With r2SCAN+U, we obtain for langasite-type TaFe₃Ba₃Si₂O₁₄ an effective DOS Nv (T = 300 K) of 1.2e+20 cm⁻³, an energy separation to the next valence band of the same spin of 0.07 eV and an energy separation between the spin-up and spin-down valence-band maxima of 0.23 eV. With r2SCAN+U, we obtain for lithium cerium titanium oxide (LiCeTiO₄) in P4/nmm an effective DOS Nv (T = 300 K) of 1.2e+20 cm⁻³, an energy separation to the next valence band of the same spin of 0.04 eV and an energy separation between the spin-up and spin-down valence-band maxima of 2.94 eV. Calculations on h-InMnO₃ in P6₃cm with r2SCAN+U yield an effective DOS Nv (T = 300 K) of 6.1e+20 cm⁻³, an energy separation to the next valence band of the same spin of 0.00 eV and an energy separation between the spin-up and spin-down valence-band maxima of 0.49 eV. Calculations on potassium plutonium sulfide (KPuS₂) in R3̄m with r2SCAN+rVV10 yield an effective DOS Nv (T = 300 K) of 1.2e+19 cm⁻³, an energy separation to the next valence band of the same spin of 0.52 eV and an energy separation between the spin-up and spin-down valence-band maxima of 2.13 eV. Calculations on Rb2UCl6 in C2/m with r2SCAN+U yield an effective DOS Nv (T = 300 K) of 5.5e+20 cm⁻³, an energy separation to the next valence band of the same spin of 0.05 eV and an energy separation between the spin-up and spin-down valence-band maxima of 1.64 eV. Calculations on PuBr2Cl6 in C2/c with r2SCAN+rVV10 yield an effective DOS Nv (T = 300 K) of 3.5e+20 cm⁻³, an energy separation to the next valence band of the same spin of 0.17 eV and an energy separation between the spin-up and spin-down valence-band maxima of 0.00 eV. With DFT (r2SCAN), we obtain for Rb2Li2RhO4 in C2/m an effective DOS Nv (T = 300 K) of 2.4e+20 cm⁻³, an energy separation to the next valence band of the same spin of 0.42 eV and an energy separation between the spin-up and spin-down valence-band maxima of 0.24 eV. Calculations on PuFrSbO₆ in C2/m with DFT (r2SCAN) yield an effective DOS Nv (T = 300 K) of 1.9e+20 cm⁻³, an energy separation to the next valence band of the same spin of 0.48 eV and an energy separation between the spin-up and spin-down valence-band maxima of 0.83 eV. With r2SCAN+rVV10, we obtain for C10H14N2NiO6 in P21 an effective DOS Nv (T = 300 K) of 4.3e+20 cm⁻³ and an energy separation to the next valence band of the same spin of 0.39 eV. With DFT (r2SCAN), we obtain for rubidium silver europium fluoride (Rb₂AgEuF₆) in P1̄ an effective DOS Nv (T = 300 K) of 2.3e+20 cm⁻³, an energy separation to the next valence band of the same spin of 0.00 eV and an energy separation between the spin-up and spin-down valence-band maxima of 0.25 eV. Calculations on C₁₂H₁₂AgCuN₃O₇ in P1̄ with r2SCAN+rVV10 yield an effective DOS Nv (T = 300 K) of 3.2e+20 cm⁻³, an energy separation to the next valence band of the same spin of 0.03 eV and an energy separation between the spin-up and spin-down valence-band maxima of 0.13 eV. Calculations on zinc vanadium fluoride (ZnVF₅) in P2₁/c with r2SCAN+U yield an effective DOS Nv (T = 300 K) of 1.9e+21 cm⁻³, an energy separation to the next valence band of the same spin of 0.00 eV and an energy separation between the spin-up and spin-down valence-band maxima of 2.75 eV. Calculations on Eu₆BaH₂Si₃B₆O₂₆ in P6mm with DFT (r2SCAN) yield an effective DOS Nv (T = 300 K) of 3.8e+20 cm⁻³, an energy separation to the next valence band of the same spin of 0.00 eV and an energy separation between the spin-up and spin-down valence-band maxima of 0.26 eV. With r2SCAN+U, we obtain for UNa₃I₂Cl₆ in C2/m an effective DOS Nv (T = 300 K) of 1.1e+21 cm⁻³, an energy separation to the next valence band of the same spin of 0.00 eV and an energy separation between the spin-up and spin-down valence-band maxima of 0.01 eV. Calculations on calcium iron tin fluoride (CaFeSnF₆) in P4₂nm with r2SCAN+U yield an effective DOS Nv (T = 300 K) of 5.8e+20 cm⁻³, an energy separation to the next valence band of the same spin of 0.00 eV and an energy separation between the spin-up and spin-down valence-band maxima of 0.84 eV. Calculations on K2(O2)Cl2 in P-3m1 with r2SCAN+rVV10 yield an effective DOS Nv (T = 300 K) of 2.7e+20 cm⁻³, an energy separation to the next valence band of the same spin of 0.06 eV and an energy separation between the spin-up and spin-down valence-band maxima of 0.08 eV. Calculations on barium chromium fluoride (BaCrF₄) in C2/m with r2SCAN+U yield an effective DOS Nv (T = 300 K) of 4.1e+20 cm⁻³ and an energy separation to the next valence band of the same spin of 0.06 eV. Calculations on sodium gadolinium palladium fluoride (NaGdPd₂F₈) in I422 with DFT (r2SCAN) yield an effective DOS Nv (T = 300 K) of 1.7e+21 cm⁻³, an energy separation to the next valence band of the same spin of 0.00 eV and an energy separation between the spin-up and spin-down valence-band maxima of 0.00 eV. Calculations on cesium actinium neptunium sulfide (Cs₂Ac₂NpS₆) in C2/m with r2SCAN+rVV10 yield an effective DOS Nv (T = 300 K) of 4.2e+20 cm⁻³, an energy separation to the next valence band of the same spin of 0.00 eV and an energy separation between the spin-up and spin-down valence-band maxima of 0.63 eV. Calculations on CaBi2ScO6 in R3 with DFT (r2SCAN) yield an effective DOS Nv (T = 300 K) of 1.6e+20 cm⁻³, an energy separation to the next valence band of the same spin of 0.45 eV and an energy separation between the spin-up and spin-down valence-band maxima of 0.25 eV. Calculations on rubidium europium iodide (RbEuI₃) in Cmcm with r2SCAN+rVV10 yield an effective DOS Nv (T = 300 K) of 2.8e+21 cm⁻³, an energy separation to the next valence band of the same spin of 0.00 eV and an energy separation between the spin-up and spin-down valence-band maxima of 2.68 eV. Calculations on ReH₆Cl₁₂ in P1̄ with r2SCAN+rVV10 yield an effective DOS Nv (T = 300 K) of 2.5e+20 cm⁻³, an energy separation to the next valence band of the same spin of 1.06 eV and an energy separation between the spin-up and spin-down valence-band maxima of 1.07 eV. With r2SCAN+U, we obtain for CaCoF6 in R-3 an effective DOS Nv (T = 300 K) of 7.3e+20 cm⁻³, an energy separation to the next valence band of the same spin of 0.06 eV and an energy separation between the spin-up and spin-down valence-band maxima of 0.39 eV. Calculations on potassium strontium manganese bromide (KSrMnBr₅) in C2/c with r2SCAN+U+rVV10 yield an effective DOS Nv (T = 300 K) of 6.4e+19 cm⁻³, an energy separation to the next valence band of the same spin of 0.02 eV and an energy separation between the spin-up and spin-down valence-band maxima of 0.30 eV.